Task: estimate the rVV10 result for ZrNb2C2 (space group Immm, orthorhombic).
Answer: density of states within about 0.2 eV of the Fermi energy 0.323 states/eV per atom

Q: What does HSE06 give for the (010) Ba2HgO2Br2 surface (space group C2/m, monoclinic) (8.5 Å thin film)?
A: The γ_surf is 0.40 J/m2.

Task: estimate the r2SCAN+rVV10 result for Br_Se (site 4 of 4) in TaMo3Se8 (space group P-6m2, hexagonal) (substituted fraction x = 1/24) (remark: doubtful: it includes the strain energy of another functional's geometry).
Answer: energy of substitution 0.97 eV

Task: estimate the r2SCAN result for the (010) Y6Zn5Al surface (space group Cmmm, orthorhombic) (7.5 Å thin film).
Answer: mean nearest-neighbor separation 3.034 angstrom, film thickness measured between the outermost atomic centers 4.986 angstrom and minimum interatomic distance 3.000 angstrom

Task: estimate the r2SCAN result for the (110) surface of PdAg2GaF6 (space group P-1) (12.9 Å film).
Answer: mean nearest-neighbor separation 2.000 angstrom, film thickness measured between the outermost atomic centers 12.59 angstrom and minimum interatomic distance 1.820 angstrom

Q: What does LDA give for a two-dimensional crystal of ZrSn2S6 (space group P-31m, trigonal) (3-layer slab)?
A: The conduction band minimum below the vacuum level is 6.22 eV.

Q: What does r2SCAN+SOC give for the (100) BaPd2Ag4 surface (space group I4/mmm, tetragonal) (10.5 Å thin film)?
A: The workfunction is 3.55 eV.

Q: What does r2SCAN give for a neutral Hg-on-Te antisite in Hg4S2SeTe (space group Pmm2) (32-atom cell)?
A: The mean outward NN displacement Δr around the defect is 0.011 angstrom and the max. displacement of host atoms is 0.842 angstrom.